First-principles data

[r²SCAN] Mn2Pd3 in #139: shear modulus = 63 GPa, modulus of elasticity = 166 GPa
[r²SCAN] CdMoTeO6 in #113: shear modulus = 21 GPa, modulus of elasticity = 57 GPa
[r²SCAN] ScB3O6 in #5: shear modulus = 26 GPa, modulus of elasticity = 70 GPa
[r2SCAN+D4] WTeS in P-3m1: shear modulus = 34 GPa, modulus of elasticity = 83 GPa
[r²SCAN] Na2Sr2Cd15 in #166: shear modulus = 23 GPa, modulus of elasticity = 59 GPa
[r²SCAN] Sc6Fe2Tl in #71: shear modulus = 38 GPa, modulus of elasticity = 95 GPa
[r2SCAN+rVV10] NaAuO2 in Cmcm: shear modulus = 19 GPa, modulus of elasticity = 52 GPa
[r²SCAN] LiCo3Ga4 in #47: shear modulus = 68 GPa, modulus of elasticity = 173 GPa
[r²SCAN] TiTaOs2 in #225: shear modulus = 120 GPa, modulus of elasticity = 315 GPa
[r2SCAN+D4] perfluoropentacene (C22F14): shear modulus = 7 GPa, modulus of elasticity = 17 GPa
[r²SCAN] SrCrO4 in #88: shear modulus = 32 GPa, modulus of elasticity = 85 GPa
[r²SCAN] Mn3Al4 in #71: shear modulus = 65 GPa, modulus of elasticity = 150 GPa